Calculations on PbCdSr2 (Fm-3m) (species: N2, one step: N2) with DFT-r2SCAN yield an energy given off on taking up N2 of 2.34 eV per molecule and a mass that the first step takes up as N2 of 1.0 %.
With r2SCAN+DMFT at 600 K with a fixed double counting, we obtain for AcCoNi4 (P-6m2) (double counting: fixed, bands: r2scan, kelvin: 600) a magnetic ions' share of the states at the poorer edge of the gap by DMFT, taken as 0 if there is no gap or a wide band sets it of 0.00 %.
With r2SCAN+rVV10, we obtain for Sc3TiMnP5 (P63/mmc) (remark: the magnetic order is undecided) a largest atomic moment of 3.57 μB, a magnetisation of 0.00 T, a size of the spin polarisation at Fermi level of 0.00 % and a lead of parallel spins over the best other order of 0.0 meV per magnetic atom.
Calculations on PtZr2Sb4 (P-4m2) with r2SCAN+rVV10 yield a net moment of 0.00 μB per atom.